DFT results

EV93 predicts that a (110) slab of Pt$_3$Ni intermetallic (Pmmm, #47) (4.4 Å slab) has a near-Fermi-level density of states (DOS, window half-width ≈ 0.2 eV) of 1.626 states/eV per atom and a maximum site-projected spin moment of 0.929 Bohr magnetons.
HSE12s gives a (001) slab of AuCu$_3$Al$_2$ intermetallic (I4$_1$/amd, #141) (11.5 Å slab) (remark: doubtful) a near-Fermi-level density of states (DOS, window half-width ≈ 0.2 eV) of 0.322 states/eV per atom.
r2SCAN+D3(BJ) gives the (110) surface of TiVRuSn (F-43m) (8.9 Å film) a near-Fermi-level density of states (DOS, window half-width ≈ 0.2 eV) of 0.424 states/eV per atom, a DOS spin polarization near E$_F$ of 80.25 % and a maximum site-projected spin moment of 2.597 Bohr magnetons.
r2SCAN meta-GGA gives a (0001) slab of platinum telluride (Pt$_3$Te$_8$) (R$\bar{3}$, #148) (10.8 Å slab) a near-Fermi-level density of states (DOS, window half-width ≈ 0.2 eV) of 0.406 states/eV per atom.
r2SCAN+rVV10 gives a (110) slab of Pt$_4$Ag intermetallic (I4/m, #87) (13.3 Å slab) a near-Fermi-level density of states (DOS, window half-width ≈ 0.2 eV) of 1.277 states/eV per atom.
HSE06 hybrid DFT gives a (110) slab of iridium nickel silicide (IrNiSi) (F$\bar{4}$3m, #216) (11.5 Å slab) a near-Fermi-level density of states (DOS, window half-width ≈ 0.2 eV) of 0.431 states/eV per atom.
DFT (PBEsol) predicts that a thin (100)-oriented layer of ruthenium boride (RuB$_2$) (≈10 Å thick, Ru → Co substitution at the outermost Ru sites) has a near-Fermi-level density of states (DOS, window half-width ≈ 0.2 eV) of 0.308 states/eV per atom.
r2SCAN meta-GGA predicts that the (10$\bar{1}$1) beta-Ta$_2$N surface (6.7 Å slab) has a near-Fermi-level density of states (DOS, window half-width ≈ 0.2 eV) of 0.614 states/eV per atom.
mBEEF predicts that a (110) slab of Mg$_3$ZrAu$_2$ intermetallic (Pmc2$_1$, #26) (12.1 Å slab) has a near-Fermi-level density of states (DOS, window half-width ≈ 0.2 eV) of 0.522 states/eV per atom.
DFT-LDA gives the (110) surface of CuInSn (F-43m) (4.5 Å film) (remark: doubtful) a near-Fermi-level density of states (DOS, window half-width ≈ 0.2 eV) of 0.374 states/eV per atom.
HSE06 hybrid DFT gives a (101) slab of RhNi$_2$Zn$_3$ intermetallic (P4/mmm, #123) (11.0 Å slab) a near-Fermi-level density of states (DOS, window half-width ≈ 0.2 eV) of 0.332 states/eV per atom.
r2SCAN+rVV10 gives a thin (110)-oriented layer of lanthanum aluminum germanide (LaAlGe) (thickness t ≈ 8 Å) a near-Fermi-level density of states (DOS, window half-width ≈ 0.2 eV) of 0.468 states/eV per atom.
DFT (PBEsol) gives the (10-10) surface of NbPdSi (P-62m) (3.7 Å film) a near-Fermi-level density of states (DOS, window half-width ≈ 0.2 eV) of 0.688 states/eV per atom.
DFT (PBEsol) gives a (10$\bar{1}$0) slab of zirconium rhodium arsenide (ZrRhAs) (P$\bar{6}$2m, #189) (5.7 Å slab) (remark: doubtful: the cells may differ in a second way, such as a distortion that only some of them made, so their differences needn't come from the stated change) a near-Fermi-level density of states (DOS, window half-width ≈ 0.2 eV) of 0.843 states/eV per atom.
HSE06 hybrid DFT gives a (010) slab of Hf$_2$Co$_4$Ga$_3$ intermetallic (C2/m, #12) (8.6 Å slab) a near-Fermi-level density of states (DOS, window half-width ≈ 0.2 eV) of 0.245 states/eV per atom, a DOS spin polarization near E$_F$ of 43.49 % and a maximum site-projected spin moment of 1.607 Bohr magnetons.
DFT (PBEsol) predicts that the (110) surface of LaAuCuGa2 (P4/nmm) (4.3 Å film) has a near-Fermi-level density of states (DOS, window half-width ≈ 0.2 eV) of 0.785 states/eV per atom.